Calculated properties

With r2SCAN shifted to the HSE06 gap + spin-orbit coupling, we obtain for HgCd7Te8 (space group F-43m) a refractive index at long wavelengths of 2.79, an electronic permittivity of 7.77, a refractive index at 589 nm of 3.09, an onset of direct absorption at 1 per μm of 1.10 eV, a computed onset above band gap of 0.08 eV and an onset of direct absorption at 10 per μm of 2.36 eV.
With r2SCAN+U+rVV10 shifted to the HSE06 gap, we obtain for VCl2·2H2O (space group C2/m) a refractive index at long wavelengths of 1.68, an electronic permittivity of 2.84, a refractive index at 589 nm of 1.70, a birefringence at long wavelengths of 0.101, a birefringence at 589 nm of 0.108 and a Abbe number of 48.
With r2SCAN+rVV10 shifted to the HSE06 gap, we obtain for NaBa2AcSe4 (space group P2/m) a refractive index at long wavelengths of 2.24, an electronic permittivity of 5.03, a refractive index at 589 nm of 2.39, a birefringence at long wavelengths of 0.054, a birefringence at 589 nm of 0.065 and an onset of direct absorption at 1 per μm of 2.90 eV.
With r2SCAN+rVV10 shifted to the HSE06 gap, we obtain for Ba2AgN (space group R3m) a refractive index at long wavelengths of 3.52, an electronic permittivity of 12.4, a refractive index at 589 nm of 3.74, a birefringence at long wavelengths of 0.258, a birefringence at 589 nm of 1.230 and an onset of direct absorption at 1 per μm of 1.03 eV.
Calculations on Rb2IClF6 (space group P1) with r2SCAN shifted to the HSE06 gap + spin-orbit coupling yield a refractive index at long wavelengths of 1.61, an electronic permittivity of 2.60, a refractive index at 589 nm of 1.65, a birefringence at long wavelengths of 0.074, a birefringence at 589 nm of 0.099 and a Abbe number of 25.
With r2SCAN+U shifted to the HSE06 gap, we obtain for RbVF3 (space group Pm-3m) a refractive index at long wavelengths of 1.54, an electronic permittivity of 2.38, a refractive index at 589 nm of 1.55, a Abbe number of 70, an onset of direct absorption at 1 per μm of 5.76 eV and a computed onset above band gap of 1.61 eV.
Calculations on Sr2Cr2O7 (space group P-1) with r2SCAN+U shifted to the HSE06 gap yield a refractive index at long wavelengths of 2.02, an electronic permittivity of 4.09, a refractive index at 589 nm of 2.20, a birefringence at long wavelengths of 0.050, a birefringence at 589 nm of 0.168 and an onset of direct absorption at 1 per μm of 2.30 eV.
With r2SCAN+rVV10 shifted to the HSE06 gap, we obtain for BaAuP (space group P213) a refractive index at long wavelengths of 3.78, an electronic permittivity of 14.3, a refractive index at 589 nm of 4.21, an onset of direct absorption at 1 per μm of 1.25 eV, a computed onset above band gap of 0.17 eV and an onset of direct absorption at 10 per μm of 1.29 eV.